First-principles data

AM05 gives Y3PtZn2 [P-3m1] a computed band gap Eg of 0.00 eV.
GGA-PBEsol gives orthorhombic Mg₃Cd₂S₃Se₂ [Imm2] (+1.6% biaxial strain in (010), no Poisson relaxation) an orientationally averaged effective hole mass (harmonic average) of 0.470 m0, an E_strain of 4.371 meV per atom and a mean biaxial stress (tension positive) of 1.864 GPa.
TASK gives cubic WHfAg₂O₆ [Fm3̄m] a me* of 0.51 m0.
HSE06 hybrid DFT gives tetragonal La₂Mg₂Sb₂O [I4/mmm] a single-crystal elastic constant C33 of 145.0 GPa, a single-crystal elastic constant C44 of 36.13 GPa, a Poisson's ratio (Voigt–Reuss–Hill average) of 0.246, a polycrystalline longitudinal elastic wave velocity vl of 4.701 km/s, a speed of sound (shear waves, polycrystal) of 2.730 km/s and an elastic Debye temperature θD of 316.0 K.
r2SCAN meta-GGA predicts that triclinic Cd₂SnCaO₄ [P1] has a me* of 0.75 m0.
MACE-MPA-0 (machine-learned potential) gives FeRhCu [P4/nmm] a lowest zone-centre optic mode frequency (negative when imaginary) of 80.40 cm-1.
GGA-PBEsol gives tetragonal BiSc₄S₃ [I4/mmm] an E_f of -1.53 eV atom⁻¹.
HSE06 hybrid DFT predicts that hexagonal PdCo₄Fe [P6/mmm] (remark: doubtful: it includes the strain energy of another functional's geometry) has an E_f of -0.13 eV atom⁻¹.
GGA-PBEsol gives tetragonal Zn₂Ir₂La [I4/mmm] (shear strain of +3.6% between the [100] and [001] directions) a DOS within ~0.2 eV of EF of 0.459 states/eV per atom, an E_strain of 1.134 meV per atom and a shear stress of 0.616 GPa.
OFR2 predicts that monoclinic HgLi₂GeS₃Se [Cm] (remark: doubtful) has an orientationally averaged effective hole mass (harmonic average) of 0.580 m0.
BEEF-vdW gives monoclinic PtMo₂VTe₈ [P2/m] a DOS within ~0.4 eV of EF of 0.629 states/eV per atom, a spin polarization ratio near the Fermi energy of 18.97 % and a largest local spin magnetic moment μ_spin of 1.639 Bohr magnetons.
GGA-PBEsol predicts that Ni2Cu [P-3m1] (-1.5% biaxial strain in the (0001) plane) has a computed band gap Eg of 0.00 eV.
BEEF-vdW predicts that Hf₂CS MAX phase (-3% (0001) biaxial strain) has a DOS within ~0.2 eV of EF of 0.168 states/eV per atom, an E_strain of 29.81 meV per atom and a mean biaxial stress (tension positive) of -11.06 GPa.
r2SCAN meta-GGA predicts that trigonal Mo₂HfSi₃C₆ [P3m1] has a DOS within ~0.4 eV of EF of 0.299 states/eV per atom.
RS-DDH predicts that AgYF4 [P4/mmm] (on the lattice of AgSbF4) has a strong-absorption onset (α = 10 μm⁻¹) of 9.559 eV, a reflectivity at 589 nm of 3.730 %, an index of refraction at 589 nm of 1.479, an optical constant k at λ = 589 nm of 0.000, an index of refraction at 193 nm of 1.562 and an optical constant k at λ = 193 nm of 0.000.
HSE06 hybrid DFT predicts that tetragonal CdPbSTe [I4̄m2] has an E_f of -0.41 eV atom⁻¹.
SOGGA11 predicts that tetragonal GaNi₃ [I4/mmm] has a mean Fermi velocity ⟨vF⟩ of 1.580 10⁵ m/s.
vdW-DF2 predicts that CdHg4Te5 [I-4] has a cell volume per atom of 40.7 Å^3/atom.
rev-vdW-DF2 gives trigonal Nb₃TeI₇ [P3m1] (uniaxial [112̄0] strain of -1.6%) a computed band gap Eg of 0.40 eV.
DFT-LDA predicts that rhombohedral Zn₂HgBa [R3m] has a DOS within ~0.2 eV of EF of 0.751 states/eV per atom and a mean Fermi velocity ⟨vF⟩ of 4.344 10⁵ m/s.
RPA@r2SCAN gives monoclinic As₂TeSeBr₂ [Pm] an E_f of -0.27 eV atom⁻¹.
r2SCAN meta-GGA gives trigonal TiWSi₂C₄ [P3m1] (30% unlike-species pairs, P3m1 ordering) a D_calc of 5.981 g/cm^3, an average nearest-neighbor distance of 1.932 Å, a lattice constant a of 3.151 Å and a lattice parameter c of 21.70 Å.
vdW-DF-C09 gives cubic AlIr₂Nb [Fm3̄m] a DOS within ~0.2 eV of EF of 1.436 states/eV per atom and a mean Fermi velocity ⟨vF⟩ of 2.307 10⁵ m/s.
GGA-PBEsol predicts that Sc3P2Bi [P63/mmc] (-3% uniaxial strain along [0001]) has an E_strain of 5.897 meV per atom and a σ (uniaxial, tension positive) of -3.005 GPa.
GGA-PBEsol predicts that trigonal HgGeTeO₆ [P312] has a bulk modulus K of 126 GPa.
GGA-PBEsol gives tetragonal UCs₂O₄ [I4/mmm] an E_f of -2.66 eV atom⁻¹. When it is measured, the formation enthalpy is -461 kcal/mol (298 K).
HISS gives monoclinic Ni₅Pt₃Ge₃Si₅ [Cm] (6 GPa) a DOS within ~0.4 eV of EF of 0.215 states/eV per atom.
WC predicts that orthorhombic SnSiGe₂ [Amm2] has an E_f of 0.06 eV atom⁻¹.
GGA-PBEsol predicts that Na2TaBiO6 [R3] has a cell volume per atom of 12.5 Å^3/atom.
GGA-PBEsol predicts that PtCoAl [C2/m] has a lowest zone-centre optic mode frequency (negative when imaginary) of 91.79 cm-1.
r2SCAN+D3(BJ) predicts that trigonal TiHfS₂Se₂ [P3̄m1] (+0.5% (0001) biaxial strain) has a DOS within ~0.2 eV of EF of 0.199 states/eV per atom, an E_strain of 0.404 meV per atom and a mean biaxial stress (tension positive) of 0.763 GPa.
PBEsol+DMFT gives orthorhombic Ag₂W₂NbAl₃ [Pmm2] (3 GPa) a largest persistent d-electron local moment in the paramagnet of 0.089 Bohr magnetons, a max. d-shell μ_inst of 1.714 Bohr magnetons and a quasiparticle mass enhancement of 1.022.